Computed values

| Compound | Space group | Functional | Result |
|---|---|---|---|
| Mg-Zr-Fe compound Mg2ZrFe9 | R-3m | r²SCAN | Zr-4d N(EF) per eV per Zr atom 0.46; Fe-3d N(EF) per eV per Fe atom 0.57 |
| Hf4Ir7Ga6 | Im-3m | r²SCAN | modulus of the gallium nuclear quadrupole coupling e²Qq/h 13.5 MHz; highest-frequency Ga NQR line 6.76 MHz |
| B2 RhY | Pm-3m | r²SCAN | reflection dip wavelength λ_dip 470 nm; R at the reflectance dip 31 % |
| SrLa2GeN | P4/mmm | r2SCAN+rVV10 | absorption cross section per unit volume of a small sphere in water from 400 to 700 nm 14 μm²/μm³; absorption cross section per unit volume of a small sphere in water from 700 to 1350 nm 9.0 μm²/μm³ |
| thallium silver selenide TlAgSe | Pnma | r²SCAN | electron effective mass 0.28 m_e |
| SrBaSiS4 | P21/m | r2SCAN + SOC | magnitude of the valence-band spin splitting 0.00 meV; valence-band spin-splitting coefficient α 0.00 eV Å; energy separation of the spin-split conduction bands 0.00 meV; coefficient α of the linear-in-k spin splitting in the conduction band 0.00 eV Å |
| C11H15N5O2 | P-1 | r2SCAN+rVV10 shifted to the HSE06 gap | refractive index n (λ → ∞) 1.72; electronic dielectric constant 2.97; refractive index at 589 nm 1.76; static electronic birefringence 0.310; Δn at 589 nm 0.358; V-number 25 |
| Sc2AgAu2 | P4/mbm | r²SCAN | dNN(Sc–Au) 2.75 angstrom; dNN(Ag–Au) 2.97 angstrom |
| TlScPo2 | R-3m | r2SCAN+rVV10 | atomic volume 33 Å^3/atom |
| silver indium aluminum telluride AgIn4AlTe8 | P-42m | r2SCAN+rVV10 shifted to the HSE06 gap | real part of the refractive index at 589 nm with the electric field perpendicular to c 3.20; refractive index nc at 589 nm 3.58 |
| silver mercury chloride AgHg3Cl8 | P-1 | r2SCAN+rVV10 | calculated minimum direct band gap 0.71 eV; calculated band-gap energy (incl. SOC) 0.66 eV |
| YSc5Rh6 | Cmmm | r²SCAN | width of the hyperbolic frequency range 0.00 eV; mean interband ε″ (800–2500 nm) 39 |
| Al2Ge2O7 | C2/m | r²SCAN | density-of-states mass of conduction electrons 0.37 m_e; effective density of states at the conduction band edge at 300 K 5.6e+18 cm⁻³; energy offset of the second conduction band from the first 3.61 eV; valence-band hole effective mass 2.7 m_e; mh* (DOS) 5.5 m_e; Nv at 300 K 3.3e+20 cm⁻³ |
| yttrium iridium silicide Y3Ir7Si4 | C2/m | r²SCAN | atomic volume 16 Å^3/atom |
| Ag5AuF2 | I4/mmm | r²SCAN | B0 109 GPa |
| V-Mn-Co compound VMn2Co | Fm-3m | r²SCAN | logarithmic derivative of the magnetic moment with respect to volume 0.99; B 140 GPa |